First-principles data

Within rev-vdW-DF2, the band of the symmetric C-H stretch of CH3 bonded to N (mixed with the C-H stretch of CH3 bonded to N; 2 modes per cell) at the reacting site after the step N-H* + HfCp(NMe2)3 → N-Hf(C5H5)(NMe2)2* + HNMe2 on (0001)-oriented β-Si3N4 with 6.0 NH2 and 6.0 NH surface species per nm² (in-plane cell area of 1.5 nm²) (remark: not checked against measurements; the product may have lower forms) is found to have an infrared intensity (per cell, field normal to the surface) of 100 km/mol.
The band of the Hf-N stretch of N bonded to two C and Hf (mixed with the skeletal bend at N bonded to two C and Hf; the lower in wavenumber of 2 such; 2 modes per cell) at the reacting site before the step O-H* + O-Hf(NEtMe)3* → (O)2Hf(NEtMe)2* + HNEtMe (earlier: Hf(NEtMe)4 binds at O-H and loses NEtMe as HNEtMe) on amorphous SiO2 with 4.1 OH per nm² (1.5 nm² cell) was studied in GGA-PBEsol (remark: not checked against measurements; one small patch, and a learned potential made the glass; rough, from few k-points), where its infrared intensity (per cell, summed over both in-plane directions) equals 58 km/mol.
The band of the symmetric C-H stretch of CH3 bonded to N (3 modes per cell) at the reacting site after the step Si-H* + Hf(NEtMe)4 → Si-Hf(NEtMe)3* + HNEtMe on hydrogen-terminated silicon (111) with one hydrogen atom on every surface atom (in-plane cell area of 1.2 nm²) was studied in rev-vdW-DF2 (remark: not checked against measurements; the product may have lower forms), where its infrared intensity (per cell, field normal to the surface) equals 3.1 km/mol.
Within r2SCAN+rVV10, the band of the in-plane vibration of H bonded to three Cu (the lower in wavenumber of 2 such; one mode per cell) at the reacting site after the step aniline → NHPh* + H* (aniline dissociates at a bond to H) on bare Cu(111) surface (in-plane cell area of 0.9 nm²) (remark: not checked against measurements; the product may have lower forms) is found to have an infrared intensity (per cell, field normal to the surface) of 0.0 km/mol.
The band of the Hf-O stretch of OH bonded to Hf (mixed with the torsion of OH bonded to Hf; 2 modes per cell) at the reacting site before the step O-H* + HfI4 → O-HfI3* + HI on hydroxylated m-HfO2(-111) with 2.3 terminal and 2.3 bridging OH groups per nm² (in-plane cell area of 1.3 nm²) was studied in GGA-PBEsol (remark: not checked against measurements; less sure, as it couples to atoms that were held), where its infrared intensity (per cell, field normal to the surface) equals 49 km/mol.
Within GGA-PBEsol, the band of the S-H stretch of SH2 bonded to Zn (the 2nd highest in wavenumber of 6 such; 3 modes per cell) on mixed adlayer of H2S, SH and H on sphalerite-structure ZnS(110), formed by adsorbing one molecule per top-layer Zn and dissociating a third of the molecules (in-plane cell area of 1.2 nm²) (remark: not checked against measurements; rough, from few k-points) is found to have an infrared intensity (per cell, summed over both in-plane directions) of 2600 km/mol.
Within rev-vdW-DF2, the band of the Si-H stretch of SiH bonded to two Ge and Si (one mode per cell) at the reacting site after the step SiH4(g) → SiH3* + H* (at the two atoms of one dimer (bare Si and bare Si)) on clean Si0.5Ge0.5(001)-2×1 (in-plane cell area of 2.5 nm²) (remark: not checked against measurements; the product may have lower forms) is found to have an infrared intensity (per cell, field normal to the surface) of 13 km/mol.
Within rev-vdW-DF2, the band of the torsion of OH bonded to Ge (the higher in wavenumber of 2 such; one mode per cell) at the reacting site after the step O-H* + Hf(NEtMe)4 → O-Hf(NEtMe)3* + HNEtMe on Ge(100)-(2×1), with one OH and one H on each dimer, and every OH on the same side of the row (1.3 nm² cell) (remark: not checked against measurements; the product may have lower forms) is found to have an infrared intensity (per cell, field normal to the surface) of 0.0 km/mol.
The band of the bend of OH bonded to two Al and Mo (the 2nd highest in wavenumber of 4 such; one mode per cell) at the reacting site after the step O-H* + MoOCl4 → O-MoOCl3* + HCl on hydroxyl-covered (0001) face of alpha-Al2O3 with 15.3 bridged OH groups/nm² (in-plane cell area of 1.4 nm²) was studied in GGA-PBEsol (remark: not checked against measurements; the product may have lower forms), where its infrared intensity (per cell, field normal to the surface) equals 51 km/mol.
Within GGA-PBEsol, the band of the In-F stretch of F bonded to two In (4 modes per cell) on fluorinated bixbyite In2O3(111), with 10.1 F per nm² (in-plane cell area of 1.8 nm²) (remark: not checked against measurements; one of several forms of this termination; noisy force constants; less sure, as it couples to atoms that were held) is found to have an infrared intensity (per cell, field normal to the surface) of 70 km/mol.
Within GGA-PBEsol, the band of the torsion of OH bonded to Al (mixed with the torsion of OH2 bonded to Al; one mode per cell) on AlN(0001) with three OH and one H2O per four surface Al atoms (one adsorbate on each) (in-plane cell area of 1.0 nm²) (remark: not checked against measurements; the slab has an unscreened polarization field; rough, from few k-points) is found to have an infrared intensity (per cell, summed over both in-plane directions) of 2.2 km/mol.